Computed values

SiO2 [No. 181], under uniaxial strain of +0.75% in the [1-100] direction; GGA-PBEsol; strain-induced change in total energy 0.297 meV per atom; axial stress under uniaxial loading (tensile positive) 0.948 GPa
In4As3P [No. 215]; GFN1-xTB (tight binding); Voigt–Reuss–Hill shear modulus 15.96 GPa; E_VRH 43.73 GPa; second-order elastic constant C11 70.66 GPa; second-order elastic constant C12 48.65 GPa; second-order elastic constant C44 20.49 GPa
CaZrMn2Co2 [Imm2]; GGA-PBEsol; maximum first-shell bond length around zirconium 3.075 Å
Mg5LaY4 [P4/mmm], -0.5% uniaxial strain along [100]; GGA-PBE; volume 28.1 Å3/atom
SrO [No. 194], initialized in the wurtzite phase; RPBE; calculated band gap 2.69 eV [experiment: SrO (Fm-3m): band gap = 5.77 eV]
rhombohedral YOF [R-3m], +2.4% biaxial strain in the (0001) plane, other dimensions held; GGA-PBE; conduction-band effective mass 1.34 m_e
ZrSi2C2Sn [No. 44]; GGA-PBE (remark: doubtful: it includes the strain energy of another functional's geometry); ΔEf 0.19 eV atom⁻¹
AlB7N6As2 [No. 6], cell parameters taken from AlB7N6P2; PBE+D3(BJ); density of states within about 0.4 eV of the Fermi energy 0.118 states/eV per atom
SnGe7 [No. 25]; PET-OMat-S (machine-learned potential); ΔEf 0.02 eV atom⁻¹
CoCu [No. 187], -1.6% isotropic strain within the (10-10) plane; MEAM (force field); volume 11.4 Å3/atom
In3AlN4 [No. 6], (100) plane strained biaxially by +1.5%, remaining dimensions unchanged; optB88-vdW; calculated band gap 0.35 eV
YNiBi [F-43m], on the lattice of YPtBi; BLYP; Voigt–Reuss–Hill shear modulus 23.79 GPa; E_VRH 59.11 GPa; second-order elastic constant C11 83.27 GPa; second-order elastic constant C12 15.72 GPa; second-order elastic constant C44 18.76 GPa; maximum local spin moment 0.000 μB